Computed values

Task: estimate the MACE-MPA-0 (machine-learned potential) result for Al4Ge in R-3m.
Answer: shear modulus (Hill average) 12.03 GPa, Young's modulus (Hill average) 33.30 GPa, elastic constant C11 75.89 GPa, elastic constant C12 51.16 GPa, elastic constant C13 33.15 GPa and elastic constant C33 57.16 GPa

Q: What does GFN1-xTB (tight binding) give for bcc niobium metal?
A: The shear modulus (Hill average) is 33.87 GPa, the Young's modulus (Hill average) is 91.43 GPa, the elastic constant C11 is 142.4 GPa, the elastic constant C12 is 80.90 GPa, the elastic constant C44 is 36.13 GPa and the Poisson's ratio (Hill average) is 0.350.
Experimentally, it has a shear modulus of 36.94 GPa (298 K, quasi-isotropic), a Young's modulus of 105 GPa (bcc), a C11 of 246.5 GPa (bcc, single crystal, 300 K, adiabatic), a C12 of 132 GPa (single crystal, 298 K), a C44 of 29 GPa (bcc, single crystal, 300 K, adiabatic) and a Poisson's ratio of 0.4 (bcc, polycrystal, from sound speeds, textured <110> along BD).

Q: What does PET-MAD-S 1.6 (machine-learned potential) give for hexagonal diamond (carbon)?
A: The shear modulus (Hill average) is 493.4 GPa, the Young's modulus (Hill average) is 1050 GPa, the elastic constant C11 is 1103 GPa, the elastic constant C12 is 83.83 GPa, the elastic constant C13 is 12.26 GPa and the elastic constant C33 is 1187 GPa.
Measurements on C (diamond, Fd-3m) find a shear modulus of 535 GPa (Voigt-Reuss-Hill average) and a Young's modulus of 1000 GPa.

Task: estimate the PET-OMat-S (machine-learned potential) result for RuCoSi2 in P4/mmm.
Answer: shear modulus (Hill average) 91.92 GPa, Young's modulus (Hill average) 242.4 GPa, elastic constant C11 349.5 GPa, elastic constant C12 171.3 GPa, elastic constant C13 147.3 GPa and elastic constant C33 374.1 GPa

Task: estimate the PET-OMat-S (machine-learned potential) result for InGaPBi in Pmm2.
Answer: shear modulus (Hill average) 15.79 GPa and Young's modulus (Hill average) 42.27 GPa

Q: What does vdW-DF-C09 give for CdI2-type hafnium disulphide?
A: The shear modulus (Hill average) is 32.79 GPa, the Young's modulus (Hill average) is 79.32 GPa, the elastic constant C11 is 153.1 GPa, the elastic constant C12 is 30.10 GPa and the elastic constant C13 is 11.80 GPa.

Task: estimate the PET-OMat-S (machine-learned potential) result for ordered InP0.25As0.25Sb0.5 in I-4.
Answer: shear modulus (Hill average) 22.88 GPa, Young's modulus (Hill average) 58.37 GPa, elastic constant C11 63.61 GPa, elastic constant C12 33.42 GPa, elastic constant C13 33.63 GPa and elastic constant C33 61.51 GPa

Q: What does PET-OMat-S (machine-learned potential) give for Ni2PtCo2 in R3m?
A: The shear modulus (Hill average) is 98.30 GPa, the Young's modulus (Hill average) is 253.5 GPa, the elastic constant C11 is 373.4 GPa, the elastic constant C12 is 141.7 GPa, the elastic constant C13 is 103.8 GPa and the elastic constant C33 is 361.4 GPa.

Task: estimate the DFT (PBEsol) result for Zn2HgS2Se in P3m1 (remark: doubtful).
Answer: shear modulus (Hill average) 20.76 GPa, Young's modulus (Hill average) 56.25 GPa, elastic constant C11 94.48 GPa, elastic constant C12 46.49 GPa, elastic constant C13 45.11 GPa and elastic constant C33 122.8 GPa

Q: What does PET-MAD-S 1.6+D3(BJ) (machine-learned potential) give for MgGeN2 in P3m1?
A: The shear modulus (Hill average) is 84.46 GPa, the Young's modulus (Hill average) is 211.0 GPa, the elastic constant C11 is 266.0 GPa, the elastic constant C12 is 91.29 GPa, the elastic constant C13 is 57.07 GPa and the elastic constant C33 is 318.5 GPa.

Task: estimate the DFT (PBE) result for TaNbP2 in Imm2 (remark: doubtful).
Answer: shear modulus (Hill average) 110.0 GPa, Young's modulus (Hill average) 278.2 GPa, Poisson's ratio (Hill average) 0.265, longitudinal speed of sound in a polycrystal 6.266 km/s, transverse speed of sound in a polycrystal 3.546 km/s and elastic Debye temperature 466.6 K

Q: What does PET-OMat-S (machine-learned potential) give for Ti3TaCo8 in R3m?
A: The shear modulus (Hill average) is 100.1 GPa, the Young's modulus (Hill average) is 254.7 GPa, the elastic constant C11 is 328.7 GPa, the elastic constant C12 is 120.4 GPa, the elastic constant C13 is 109.5 GPa and the elastic constant C33 is 341.4 GPa.